| Formula | Symmetry | Method | Formation energy [eV per atom] |
|---|---|---|---|
| Cs2NbBr2Cl4 | I4/mmm | r2SCAN+rVV10 | -1.90 |
| NbNiIn | F$\bar{4}$3m | r2SCAN meta-GGA | -0.18 |
| CaCu$_{2}$P$_{2}$ | P4/nmm | r2SCAN meta-GGA | -0.63 |
| CuC$_{12}$N$_{4}$H$_{8}$Br$_{2}$ | P$\bar{1}$ | r2SCAN+rVV10 | 0.04 |
| Ca$_{2}$Mn$_{2}$Si$_{4}$O$_{11}$(OH)$_{4}$·2H$_{2}$O | C2 | r2SCAN+U | -2.28 |
| Si2BAs | I-42d | r2SCAN meta-GGA | -0.09 |
| HfZr2Si2 | P4/mbm | r2SCAN meta-GGA | -0.91 |
| CaCoN$_{3}$ | Pmma | r2SCAN meta-GGA | -0.38 |